Simulation summary

Crystal  Case  Theory  Remark  Result
Si(100)-(2×1) with coadsorbed OH and H (one pair per dimer, all OH along one edge of the dimer row)  band of the Si-H stretch of SiH bonded to three Si (2 modes per cell) at the reacting site before the step O-H* + MoO2Cl2 → O-MoO2Cl* + HCl, 1.2 nm² supercell  DFT (PBEsol)  not checked against measurements  out-of-plane IR intensity per cell 28 km/mol
α-cristobalite SiO2(101) with 4.9 F per nm²  band of the Si-F stretch of F bonded to Si (mixed with the motion of the slab's own bonds; 8 modes per cell), 1.6 nm² supercell  DFT (PBEsol)  not checked against measurements; rough, from few k-points  infrared intensity per cell, sum of the two in-plane polarizations 280 km/mol
β-Si3N4(0001) functionalized with NH2 at 6.0/nm² and NH at 6.0/nm²  band of the Si-N stretch of NH bonded to Hf and Si (mixed with the motion of the slab's own bonds; one mode per cell) at the reacting site after the step N-H* + HfCp(NMe2)3 → N-Hf(C5H5)(NMe2)2* + HNMe2, 1.5 nm² supercell  rev-vdW-DF2  not checked against measurements; the product may have lower forms  out-of-plane IR intensity per cell 150 km/mol